{"formula": "Cl adatom on Si-terminated tetragonal WSi2(112) at an initial F coverage of 12.1 nm⁻²", "case": "slab cell with a surface area of 1.24 nm²", "xc": "rev-vdW-DF2", "remark": "the surface itself rearranges; the layer rearranges into a higher form than its reference, and a lower one may exist; the layer has a lower arrangement that the search missed; the search may have missed a lower arrangement of the layer; may include a further rebuilding of the surface", "shortest Cl-Si distance (adsorbate Cl, surface Si) [Å]": 2.06}